Crystal, System, Method, Remark, Elastic stiffness C44 [GPa], Elastic stiffness C55 [GPa], Elastic stiffness C66 [GPa]
"Hf0.5Zr0.5O2:Ag (Pca2₁, 6.25% cation-site substitution, 4.69% of O sites vacant for charge balance)", "stress-free, one quasi-random Hf15Zr15Ag2O61 cell, single domain, axis 1 the long one and 3 along the polarization as counted from fluorite", r2SCAN+rVV10, not checked against measurements, 67, 67, 88
"Hf0.5Zr0.5O2:Tm (Pca2₁, 12.5% cation-site substitution, 3.12% of O sites vacant for charge balance)", "stress-free, one quasi-random Hf14Zr14Tm4O62 cell, single domain, axis 1 the long one and 3 along the polarization as counted from fluorite", hybrid DFT (HSE06), not checked against measurements, 75, 58, 97
Pca2₁ ZrO2 with Sc on 12.5% and Mo on 6.25% of the cation sites, "stress-free, one quasi-random Zr26Sc4Mo2O64 cell, single domain, axis 1 the long one and 3 along the polarization as counted from fluorite", r2SCAN+rVV10, not checked against measurements, 81, 72, 109
polar orthorhombic (Pca21) Hf0.5Zr0.5O2 with La on 3.12% of the cation sites and P on 3.12% of the cation sites, "stress-free, one quasi-random Hf15Zr15LaPO64 cell, single domain, axis 1 the long one and 3 along the polarization as counted from fluorite", r2SCAN+rVV10, not checked against measurements, 86, 79, 115